Calculated properties

With B2GP-PLYP-D3(BJ)//ωB97X-D3(BJ), we obtain for dissociative electron ionisation of an isolated W(O)H molecule into WO⁺, atomic hydrogen and 2 outgoing electrons (remark: not checked against measurements) a thermochemical threshold at 0 K of 10.47 eV.
With B2GP-PLYP-D3(BJ)//ωB97X-D3(BJ), we obtain for the reaction Al(AsH$_3$)(g) + e⁻ → Al⁻(g) + AsH$_3$⁺(g) + e⁻ (remark: not checked against measurements) a thermochemical threshold at 0 K of 9.59 eV.
With r²SCAN-D4//ωB97X-D3(BJ), we obtain for the gas-phase ion-pair formation e⁻ + ZnEt(iBu) → ZnEt⁻ + iBu⁺ (rearranged) + e⁻ (remark: not checked against measurements) a thermochemical threshold at 0 K of 8.48 eV.
Calculations on the gas-phase dissociative electron attachment e⁻ + BH2Br → BHBr⁻ + H with B2GP-PLYP-D3(BJ)//ωB97X-D3(BJ) (remark: not checked against measurements) yield a thermochemical threshold at 0 K of 3.61 eV.
With B2GP-PLYP-D3(BJ)//ωB97X-D3(BJ), we obtain for dissociative electron capture by gaseous HOCl to give ClO + H⁻ (remark: not checked against measurements) a thermochemical threshold at 0 K of 3.44 eV.
With B2GP-PLYP-D3(BJ)//ωB97X-D3(BJ), we obtain for the gas-phase dissociative electron attachment e⁻ + PH2(SMe) → PH(SMe) + H⁻ (remark: not checked against measurements) a thermochemical threshold at 0 K of 2.53 eV.
With ωB97M-V//ωB97X-D3(BJ), we obtain for the gas-phase dissociative electron attachment e⁻ + SnMe(OH)2 → SnMe(OH)⁻ + OH (remark: not checked against measurements) a thermochemical threshold at 0 K of 1.82 eV.
Calculations on dissociative electron ionisation of an isolated SiHClBrI molecule into SiHBrI⁺, atomic chlorine and 2 outgoing electrons with ωB97M-V//ωB97X-D3(BJ) (remark: not checked against measurements) yield a thermochemical threshold at 0 K of 12.04 eV.
With ωB97M-V//ωB97X-D3(BJ), we obtain for dissociative electron ionisation of an isolated SOF$_4$ molecule into SOF$_3$⁺, atomic fluorine and 2 outgoing electrons (remark: not checked against measurements) a thermochemical threshold at 0 K of 12.37 eV.
Calculations on the gas-phase dissociative ionization e⁻ + SiCl(OMe)2 → Si(OMe)2 + Cl⁺ + 2 e⁻ with PBE0-D3(BJ)//ωB97X-D3(BJ) (remark: not checked against measurements) yield a thermochemical threshold at 0 K of 15.86 eV.
Calculations on the formation of the NCl$_2$⁺/Br⁻ ion pair in electron collisions with free NCl$_2$Br molecules with r²SCAN-D4//ωB97X-D3(BJ) (remark: not checked against measurements) yield a thermochemical threshold at 0 K of 7.63 eV.
Calculations on the gas-phase dissociative ionization e⁻ + PH2(OSiMe3) → PH2⁺ + OSiMe3 + 2 e⁻ with PBE0-D3(BJ)//ωB97X-D3(BJ) (remark: not checked against measurements) yield a thermochemical threshold at 0 K of 13.79 eV.
With PBE0-D3(BJ)//ωB97X-D3(BJ), we obtain for the formation of the CCl⁺/I⁻ ion pair in electron collisions with free CClI molecules (remark: not checked against measurements) a thermochemical threshold at 0 K of 8.11 eV.
With PBE0-D3(BJ)//ωB97X-D3(BJ), we obtain for the gas-phase dissociative ionization e⁻ + MnH(CO)3 → Mn(CO)3⁺ + H + 2 e⁻ (remark: not checked against measurements; a ground state's spin is unsure) a thermochemical threshold at 0 K of 9.07 eV.
With CCSD(T)//ωB97X-D3(BJ), we obtain for the gas-phase dissociative ionization e⁻ + ZrH2Cl → ZrHCl + H⁺ + 2 e⁻ (remark: not checked against measurements; a structure keeps a stray imaginary mode) a thermochemical threshold at 0 K of 16.77 eV.
With ωB97M-V//ωB97X-D3(BJ), we obtain for the gas-phase dissociative ionization e⁻ + SnCl2(NMe2)2 → SnCl2(NMe2)⁺ + NMe2 + 2 e⁻ (remark: not checked against measurements) a thermochemical threshold at 0 K of 10.13 eV.
With r²SCAN-D4//ωB97X-D3(BJ), we obtain for the gas-phase dissociative ionization e⁻ + ZrCl3(SMe) → ZrCl3 + SMe⁺ + 2 e⁻ (remark: not checked against measurements) a thermochemical threshold at 0 K of 12.62 eV.
Calculations on dissociative electron ionisation of an isolated RuO$_2$Br$_2$ molecule into RuO$_2$Br⁺, atomic bromine and 2 outgoing electrons with B2GP-PLYP-D3(BJ)//ωB97X-D3(BJ) (remark: not checked against measurements; a ground state's spin is unsure) yield a thermochemical threshold at 0 K of 12.25 eV.
Calculations on SnF$_2$⁻ formation by electron attachment to gas-phase SnF$_2$I with loss of a neutral iodine atom with ωB97M-V//ωB97X-D3(BJ) (remark: not checked against measurements) yield a thermochemical threshold at 0 K of -0.62 eV.
Calculations on dissociative electron ionisation of an isolated CFClBr$_2$ molecule into CFBr$_2$⁺, atomic chlorine and 2 outgoing electrons with CCSD(T)//ωB97X-D3(BJ) yield a thermochemical threshold at 0 K of 11.17 eV.
Calculations on the gas-phase dissociative electron attachment e⁻ + NHEt → MeCH=NH + H⁻ (parent molecule: ethylaminyl radical) with PBE0-D3(BJ)//ωB97X-D3(BJ) (remark: not checked against measurements) yield a thermochemical threshold at 0 K of 0.63 eV.
Calculations on dissociative electron capture by gaseous WHF$_3$ to give WHF$_2$ + F⁻ with r²SCAN-D4//ωB97X-D3(BJ) (remark: not checked against measurements; a ground state's spin is unsure) yield a thermochemical threshold at 0 K of 2.38 eV.
Calculations on the gas-phase dissociative electron attachment e⁻ + HfCpH → HfCp + H⁻ with PBE0-D3(BJ)//ωB97X-D3(BJ) (remark: not checked against measurements; a ground state's spin is unsure; a structure keeps a stray imaginary mode) yield a thermochemical threshold at 0 K of 2.42 eV.
With r²SCAN-D4//ωB97X-D3(BJ), we obtain for ZrH⁻ formation by electron attachment to gas-phase Zr(O)H with loss of a neutral oxygen atom (remark: not checked against measurements) a thermochemical threshold at 0 K of 7.27 eV.